First-principles data

ordered Sc0.5Al0.5N [P4mm], Ca substitutional on Sc (site 1 of 3), 1 out of 12 by PBEsol → ΔE_sub 4.21 eV
Ti2RhNiSb2 [R3m], P substituting for Sb (next to 3 Ni, 1 Rh and 6 Ti), 1 in 8 by r²SCAN+rVV10 → spin polarisation near the Fermi level 27.80 %, total spin magnetic moment of the cell 3.046 μ_B, maximum local spin moment 1.232 μ_B